Calculations on SrAl2B2S7 in R32 with PW91 yield an atomic volume of 27.1 Å3/atom.
Calculations on CrLi2O3 in C2/c with PBE+U yield an atomic volume of 10.3 Å3/atom.
Calculations on CdZn3Se4 in Amm2 with PBEsol yield an atomic volume of 25.1 Å3/atom.
With GFN1-xTB (tight binding), we obtain for B2NP in P-6m2 (remark: doubtful: it relaxed to a cell whose proportions differ from the given one's by over 8%) an atomic volume of 11.7 Å3/atom.
Calculations on ZrBa2Te4 in I4/mmm with PBE yield an atomic volume of 39.2 Å3/atom.
With PBE, we obtain for ordered Ba0.5Sr0.5ZrO3 in P4/mmm an atomic volume of 14.9 Å3/atom.
Calculations on AgLi2HF2 in P-3m1 (biaxially strained by -0.75% in the (0001) plane) with SevenNet-l3i5 (machine-learned potential) yield an atomic volume of 10.6 Å3/atom.
Calculations on TaNbAsP in Imm2 (+3% biaxial strain in the (010) plane) with PET-OMat-S (machine-learned potential) yield an atomic volume of 17.4 Å3/atom.
With GFN1-xTB (tight binding), we obtain for B5N2As3 in Imm2 (under an applied pressure of 16 GPa) an atomic volume of 9.4 Å3/atom.
With SevenNet-0 (machine-learned potential), we obtain for ordered ZnGe0.5Si0.5N2 in Pc (biaxially strained by +2.25% in the (001) plane) an atomic volume of 11.5 Å3/atom.
With PBE+D3, we obtain for InLuO3 in C2/m an atomic volume of 14.0 Å3/atom.
Calculations on ScPb2BiO6 in Fm-3m with PBE yield an atomic volume of 14.6 Å3/atom.